Calculated properties

| compound | symmetry | case | theory | remark | formation energy [eV/atom] |
|---|---|---|---|---|---|
| Ga₅FeZr₆ | Immm | - | GAM | doubtful: it includes the strain energy of another functional's geometry | -0.49 |
| PdSi₂ | Pnnm | - | r2SCAN | - | -0.18 |
| AlPtPdHf | F4̄3m | - | LDA | - | -0.97 |
| Ga₆P₂BiSb₃ | P3m1 | - | HSE06 | doubtful: it includes the strain energy of another functional's geometry | -0.20 |
| AgCrTe2 | R-3m | - | LDA | doubtful: it includes the strain energy of another functional's geometry | 0.17 |
| Al₅Ta | R32 | - | HSE06 | - | -0.24 |
| C₂₄H₁₂Br₆ | P1̄ | - | SevenNet-l3i5 (machine-learned potential) | doubtful: it includes the strain energy of another functional's geometry | 0.04 |
| SnY₄N₅ | I4/m | - | PBEsol | - | -1.41 |
| PdPtGe | P63mc | - | r2SCAN | - | -0.48 |
| Ru₃ScZr₂ | Immm | - | OFR2 | doubtful: it includes the strain energy of another functional's geometry | -0.41 |
| AlSBr | C2/m | - | MS0 | doubtful: it includes the strain energy of another functional's geometry | -1.27 |
| Rh₆MnTa | P4/mmm | - | r2SCAN | - | -0.43 |
| AlCu₂Ba | R3̄m | - | PBEsol | - | -0.19 |
| Al₄Co₂NbTa | P4̄m2 | - | HSE06 | doubtful: it includes the strain energy of another functional's geometry | -0.09 |
| In₃Rh₄Sc | R3̄m | - | r2SCAN | - | -0.73 |
| Ge₅S₃Se₂ | Immm | - | LDA | doubtful: it includes the strain energy of another functional's geometry | -0.28 |
| Fe4CoRh | F-43m | - | MS-B86bl | - | 0.13 |
| RuScHf | Pmmm | - | LDA | doubtful: it includes the strain energy of another functional's geometry | -0.42 |
| ZnCoPtTa | F4̄3m | - | PBEsol | not the ground state | -0.33 |
| CaYAg2Sn2 | P-3m1 | - | SOGGA | - | -0.59 |
| Bi₄GeSe₃ | P2/c | - | SevenNet-0 (machine-learned potential) | doubtful: it relaxed to a cell whose proportions differ from the given one's by over 8% | -0.15 |
| NaClF | I4/mmm | - | RPA@r²SCAN | - | -1.94 |
| BiAgF₄ | Pmn2₁ | - | AM05 | doubtful: it includes the strain energy of another functional's geometry | -1.94 |
| MnLiTl₂H₆ | P3̄m1 | - | PBEsol | - | 0.07 |
| Co₂Ti₅Ta | P4̄m2 | - | PET-OMat-S (machine-learned potential) | - | -0.15 |
| PbSi4C7 | Amm2 | - | LDA | doubtful: it includes the strain energy of another functional's geometry | 1.15 |
| Ca3PbSn2O9 | P-3m1 | - | HSE06 | - | -1.95 |
| RhW₂Ti₃ | I4/mmm | I4/mmm order with 56% unlike pairs | OFR2 | doubtful: it includes the strain energy of another functional's geometry | -0.28 |
| C₅H₄N₂Se₂ | P2₁/m | - | r²SCAN+D3(BJ)-ATM | - | 0.09 |
| Y₅LaSb₆ | C2/m | - | HSE06 | doubtful: it includes the strain energy of another functional's geometry | -1.41 |
| MoCu5 | P-62m | - | SevenNet-l3i5 (machine-learned potential) | - | 0.23 |
| HgBa₂Se₂F₂ | P4̄m2 | - | MS0 | - | -2.44 |